DFT results

r²SCAN+rVV10 predicts that a top Sn atom (originally bonded to 6 F) carrying 3 C2H5 (the surface has 3 F fewer) on SnF₄ (001) (1.65 nm^2 surface supercell) (remark: a state may be metastable) has a Bader charge of the Sn atom of 1.69 e, a total Bader charge of the ligands of -0.75 e, an outward displacement of the Sn atom of 2.55 Å, a length of the Sn atom's shortest bond to the surface of 2.24 Å and a number of the Sn atom's remaining bonds to the surface of 1.
r²SCAN+rVV10 gives a top Sn atom (originally bonded to 5 O and 1 F) carrying 1 NMe2 (the surface has 1 F fewer) on fluorinated (110) surface of rutile SnO₂ bearing 9.3 F atoms per nm² (1.29 nm^2 surface supercell) (remark: a ligand is more a radical than an anion; electrons also move or pair; its electronic state is in doubt; sensitive to the slab's thickness) a Bader charge of the Sn atom of 2.55 e, a total Bader charge of the ligands of 0.22 e, an outward displacement of the Sn atom of -0.01 Å, a length of the Sn atom's shortest bond to the surface of 2.06 Å and a number of the Sn atom's remaining bonds to the surface of 5.